With r2SCAN+rVV10, we obtain for PtGeSe (R3) a largest principal effective mass of holes of 0.38 m_e, a VB1–VB2 splitting at the VBM of 0.66 eV, a smallest splitting between the lowest and next conduction bands near the conduction band minimum of 0.10 eV, a minimum VB1–VB2 splitting over states near the VBM of 0.28 eV, a splitting between the spin-up and spin-down conduction band minima of 0.00 eV and a magnitude of the exchange splitting of the valence band edge of 0.00 eV.

With DFT-r2SCAN, we obtain for ZnGa2SiN4 (I-42m) a largest principal effective mass of holes of 1.83 m_e, a VB1–VB2 splitting at the VBM of 0.99 eV, a smallest splitting between the lowest and next conduction bands near the conduction band minimum of 0.85 eV, a minimum VB1–VB2 splitting over states near the VBM of 0.09 eV, a splitting between the spin-up and spin-down conduction band minima of 0.00 eV and a magnitude of the exchange splitting of the valence band edge of 0.00 eV.

With r2SCAN+rVV10, we obtain for Ga4GeSiS4 (R3m) (remark: or more) a largest principal effective mass of holes of 50 m_e.

Calculations on RhTeBr (C2/m) with r2SCAN+rVV10 yield a largest principal effective mass of holes of 2.59 m_e, a VB1–VB2 splitting at the VBM of 0.53 eV, a smallest splitting between the lowest and next conduction bands near the conduction band minimum of 0.41 eV and a minimum VB1–VB2 splitting over states near the VBM of 0.34 eV.

With r2SCAN+rVV10, we obtain for cubic double perovskite Cs2BiAuBr6 a largest principal effective mass of holes of 0.30 m_e, a VB1–VB2 splitting at the VBM of 0.61 eV, a smallest splitting between the lowest and next conduction bands near the conduction band minimum of 2.90 eV, a minimum VB1–VB2 splitting over states near the VBM of 0.51 eV, a maximum electron or hole effective mass over all directions of 0.30 m_e and a max(m*_DOS,e, m*_DOS,h) of 0.84 m_e.

Calculations on RbCd2SbBr2 (P-4m2) with r2SCAN+rVV10 (remark: or more) yield a largest principal effective mass of holes of 50 m_e.

With DFT-r2SCAN, we obtain for LaAsO4 (I41/a) a largest principal effective mass of holes of 7.06 m_e, a VB1–VB2 splitting at the VBM of 0.00 eV, a smallest splitting between the lowest and next conduction bands near the conduction band minimum of 0.45 eV and a minimum VB1–VB2 splitting over states near the VBM of 0.00 eV.

Calculations on calcium nitride (Ca3N2) (C2/m) with DFT-r2SCAN yield a largest principal effective mass of holes of 11.51 m_e, a VB1–VB2 splitting at the VBM of 0.28 eV, a smallest splitting between the lowest and next conduction bands near the conduction band minimum of 0.68 eV and a minimum VB1–VB2 splitting over states near the VBM of 0.09 eV.

Calculations on CaHBr (P4/nmm) with r2SCAN+rVV10 yield a largest principal effective mass of holes of 2.73 m_e, a VB1–VB2 splitting at the VBM of 0.19 eV, a smallest splitting between the lowest and next conduction bands near the conduction band minimum of 0.60 eV, a minimum VB1–VB2 splitting over states near the VBM of 0.07 eV, a mean effective mass m* of the heavier charge carrier of 1.05 m_e and an electron–hole mass asymmetry (larger mean mass divided by smaller) of 1.40.

With DFT-r2SCAN, we obtain for Ba2SnGeO6 (Fm-3m) a largest principal effective mass of holes of 1.88 m_e, a VB1–VB2 splitting at the VBM of 0.00 eV, a smallest splitting between the lowest and next conduction bands near the conduction band minimum of 4.86 eV, a minimum VB1–VB2 splitting over states near the VBM of 0.00 eV, a splitting between the spin-up and spin-down conduction band minima of 0.00 eV and a magnitude of the exchange splitting of the valence band edge of 0.00 eV.

Calculations on NaBaBi (P-62m) with r2SCAN+rVV10 yield a largest principal effective mass of holes of 0.87 m_e, a VB1–VB2 splitting at the VBM of 0.24 eV, a smallest splitting between the lowest and next conduction bands near the conduction band minimum of 0.15 eV, a minimum VB1–VB2 splitting over states near the VBM of 0.16 eV, a mean effective mass m* of the heavier charge carrier of 0.31 m_e and an electron–hole directional contrast of 9.8.

Calculations on CaLu2Po4 (Imma) with r2SCAN+rVV10 yield a largest principal effective mass of holes of 0.47 m_e, a VB1–VB2 splitting at the VBM of 0.01 eV, a smallest splitting between the lowest and next conduction bands near the conduction band minimum of 0.06 eV and a minimum VB1–VB2 splitting over states near the VBM of 0.00 eV.

With a calculation of effective masses (r2SCAN on HSE06's structure, without spin-orbit coupling), we obtain for Na2Al2O(BO3)2 (P-3m1) (remark: or more) a largest principal effective mass of holes of 50 m_e.

With DFT-r2SCAN, we obtain for thorianite (thorium dioxide) a largest principal effective mass of holes of 1.30 m_e, a VB1–VB2 splitting at the VBM of 1.27 eV, a smallest splitting between the lowest and next conduction bands near the conduction band minimum of 1.13 eV, a minimum VB1–VB2 splitting over states near the VBM of 0.79 eV, a splitting between the spin-up and spin-down conduction band minima of 0.00 eV and a magnitude of the exchange splitting of the valence band edge of 0.00 eV.

Calculations on Li4CuCl5 (R3m) with r2SCAN+rVV10 (remark: or more) yield a largest principal effective mass of holes of 50 m_e.

With DFT-r2SCAN, we obtain for HfGeO4 (I41/a) a largest principal effective mass of holes of 29.24 m_e, a VB1–VB2 splitting at the VBM of 0.00 eV, a smallest splitting between the lowest and next conduction bands near the conduction band minimum of 0.63 eV and a minimum VB1–VB2 splitting over states near the VBM of 0.00 eV.

With DFT-r2SCAN, we obtain for AuScO2 (P6_3/mmc) a largest principal effective mass of holes of 3.71 m_e, a VB1–VB2 splitting at the VBM of 0.23 eV, a smallest splitting between the lowest and next conduction bands near the conduction band minimum of 0.83 eV, a minimum VB1–VB2 splitting over states near the VBM of 0.00 eV, a splitting between the spin-up and spin-down conduction band minima of 0.00 eV and a magnitude of the exchange splitting of the valence band edge of 0.00 eV.

Calculations on Sr2GeP4 (I-42d) with DFT-r2SCAN yield a largest principal effective mass of holes of 2.048 m_e, a VB1–VB2 splitting at the VBM of 0.70 eV and an n-type Nv*K* of 3.8.

Calculations on TlLaSe2 (Fd-3m) with r2SCAN+rVV10 yield a largest principal effective mass of holes of 0.46 m_e, a VB1–VB2 splitting at the VBM of 0.45 eV, a smallest splitting between the lowest and next conduction bands near the conduction band minimum of 0.00 eV, a minimum VB1–VB2 splitting over states near the VBM of 0.41 eV, a splitting between the spin-up and spin-down conduction band minima of 0.00 eV and a magnitude of the exchange splitting of the valence band edge of 0.00 eV.

With r2SCAN+rVV10, we obtain for CrPS (Pmn2_1) a largest principal effective mass of holes of 0.94 m_e, a VB1–VB2 splitting at the VBM of 0.49 eV, a smallest splitting between the lowest and next conduction bands near the conduction band minimum of 0.00 eV and a minimum VB1–VB2 splitting over states near the VBM of 0.29 eV.

With r2SCAN+rVV10, we obtain for Ga3Te4Cl (P2_1/m) a largest principal effective mass of holes of 36.64 m_e, a VB1–VB2 splitting at the VBM of 0.02 eV, a smallest splitting between the lowest and next conduction bands near the conduction band minimum of 0.22 eV, a minimum VB1–VB2 splitting over states near the VBM of 0.00 eV, a lightest in-plane hole effective mass of 0.22 m_e and an in-plane hole effective mass anisotropy (max/min) of 7.3.

Calculations on Ga2OSe2 (Cm) with r2SCAN+rVV10 yield a largest principal effective mass of holes of 4.54 m_e, a VB1–VB2 splitting at the VBM of 0.16 eV, a smallest splitting between the lowest and next conduction bands near the conduction band minimum of 0.94 eV, a minimum VB1–VB2 splitting over states near the VBM of 0.13 eV and an electron effective mass averaged in the layer plane of 0.15 m_e.

Calculations on SnGeO3 (R-3) with r2SCAN+rVV10 yield a largest principal effective mass of holes of 0.65 m_e, a density of states effective mass of holes mdh of 0.53 m_e, a VB1–VB2 splitting at the VBM of 2.43 eV and a minimum VB1–VB2 splitting over states near the VBM of 2.26 eV.

With r2SCAN+rVV10, we obtain for Ba2BiI (R-3m) a largest principal effective mass of holes of 2.48 m_e, a VB1–VB2 splitting at the VBM of 0.00 eV, a smallest splitting between the lowest and next conduction bands near the conduction band minimum of 1.75 eV and a minimum VB1–VB2 splitting over states near the VBM of 0.00 eV.

Calculations on RbCuSc2Se4 (Cmcm) with r2SCAN+rVV10 yield a largest principal effective mass of holes of 1.41 m_e, a VB1–VB2 splitting at the VBM of 0.13 eV, a smallest splitting between the lowest and next conduction bands near the conduction band minimum of 0.00 eV, a minimum VB1–VB2 splitting over states near the VBM of 0.03 eV, a mean effective mass m* of the heavier charge carrier of 0.94 m_e and an electron–hole directional contrast of 2.5.

With DFT-r2SCAN, we obtain for Cs2AgPdCl5 (P4/mmm) a largest principal effective mass of holes of 0.725 m_e, a VB1–VB2 splitting at the VBM of 0.60 eV, a maximum electron or hole effective mass over all directions of 0.73 m_e and a max(m*_DOS,e, m*_DOS,h) of 1.19 m_e.

Calculations on Hg5As2I4 (Cc) with r2SCAN+rVV10 yield a largest principal effective mass of holes of 7.02 m_e, a VB1–VB2 splitting at the VBM of 0.09 eV, a smallest splitting between the lowest and next conduction bands near the conduction band minimum of 1.31 eV, a minimum VB1–VB2 splitting over states near the VBM of 0.00 eV, a splitting between the spin-up and spin-down conduction band minima of 0.00 eV and a magnitude of the exchange splitting of the valence band edge of 0.00 eV.

Calculations on Mn4Se3S (P-6m2) with r2SCAN+rVV10 yield a largest principal effective mass of holes of 0.66 m_e, a VB1–VB2 splitting at the VBM of 0.00 eV, a smallest splitting between the lowest and next conduction bands near the conduction band minimum of 0.05 eV and a minimum VB1–VB2 splitting over states near the VBM of 0.00 eV.

Calculations on BaAgSb (P6_3/mmc) with r2SCAN+rVV10 yield a largest principal effective mass of holes of 0.609 m_e, a VB1–VB2 splitting at the VBM of 0.00 eV and a limited electron DOS mass of 0.98 m_e.

Calculations on HgNiBr4 (R-3m) with r2SCAN+rVV10 yield a largest principal effective mass of holes of 11.97 m_e, a VB1–VB2 splitting at the VBM of 0.00 eV, a smallest splitting between the lowest and next conduction bands near the conduction band minimum of 0.13 eV and a minimum VB1–VB2 splitting over states near the VBM of 0.00 eV.

With r2SCAN+rVV10, we obtain for manganese telluride (MnTe) (P6_3/mmc) a largest principal effective mass of holes of 0.67 m_e, a VB1–VB2 splitting at the VBM of 0.00 eV, a smallest splitting between the lowest and next conduction bands near the conduction band minimum of 0.22 eV and a minimum VB1–VB2 splitting over states near the VBM of 0.00 eV. Measurements on MnTe (hexagonal, P63/mmc) find a hole mass of 0.3 m_e (single crystal, 6e+18 carriers per cm³, 100 K, p-type, from thermopower and resistivity).

Calculations on KSbS2 (C2/c) with DFT-r2SCAN yield a largest principal effective mass of holes of 2.029 m_e, a VB1–VB2 splitting at the VBM of 0.63 eV and a maximum electron or hole effective mass over all directions of 4.11 m_e.